Simulation summary

CO(ads) on Mo(110) by rev-vdW-DF2 -> ΔZPE of adsorption 0.04 eV, net Bader charge of the adsorbate -0.95 e, adsorption-induced work function shift Δφ for a surface area of 1.12 nm² per adsorbate 0.19 eV, largest harmonic frequency of the adsorbed species 1469 1/cm
Al(CH3)2F(ads) on NiAl(110) with Al/Ni termination by rev-vdW-DF2 -> ΔZPE of adsorption 0.01 eV, net Bader charge of the adsorbate -0.22 e, adsorption-induced work function shift Δφ for a surface area of 0.94 nm² per adsorbate 0.07 eV, largest harmonic frequency of the adsorbed species 2994 1/cm
CH3C(O)NCH2(ads) on Ru(0001) by rev-vdW-DF2 -> ΔZPE of adsorption 0.05 eV, net Bader charge of the adsorbate -0.64 e, adsorption-induced work function shift Δφ for a surface area of 1.02 nm² per adsorbate -0.94 eV, largest harmonic frequency of the adsorbed species 3072 1/cm
Si-terminated MoSi2(10-11) slab (hexagonal bulk structure) with SiCl2 adsorbed by rev-vdW-DF2 (remark: some starts fell apart, so it may be short-lived) -> ΔZPE of adsorption 0.05 eV, net Bader charge of the adsorbate -0.17 e, adsorption-induced work function shift Δφ for a surface area of 1.07 nm² per adsorbate 0.25 eV, largest harmonic frequency of the adsorbed species 502 1/cm
SiF2(ads) on Ir(111) by rev-vdW-DF2 -> ΔZPE of adsorption 0.06 eV, net Bader charge of the adsorbate 0.70 e, adsorption-induced work function shift Δφ for a surface area of 1.03 nm² per adsorbate 0.34 eV, largest harmonic frequency of the adsorbed species 853 1/cm
RhH(PF3)4 adsorbed on Al/Rh-terminated RhAl(110) by rev-vdW-DF2 -> ΔZPE of adsorption 0 eV, net Bader charge of the adsorbate -0.17 e, adsorption-induced work function shift Δφ for a surface area of 1.77 nm² per adsorbate -0.13 eV, largest harmonic frequency of the adsorbed species 1744 1/cm
cyclo[CH(CH2CH3)CH2CH2CH2CH2] adsorbed on Rh(211) by rev-vdW-DF2 -> ΔZPE of adsorption -0.11 eV, net Bader charge of the adsorbate 0.00 e, adsorption-induced work function shift Δφ for a surface area of 1.07 nm² per adsorbate -0.61 eV, largest harmonic frequency of the adsorbed species 3003 1/cm
CH3CH(CH3)NCCH2(ads) on NiSi(111) with Ni/Si termination by rev-vdW-DF2 -> ΔZPE of adsorption 0.08 eV, net Bader charge of the adsorbate -1.63 e, adsorption-induced work function shift Δφ for a surface area of 1.16 nm² per adsorbate -0.77 eV, largest harmonic frequency of the adsorbed species 3053 1/cm